DFT results

[GGA-PBE] Sr2TiRuO6 in I4/m: D(E) averaged from about 0.4 eV below to about 0.4 eV above EF = 0.286 states/eV per atom, near-EF spin polarization = -53.78 %, maximum local spin moment = 1.369 μB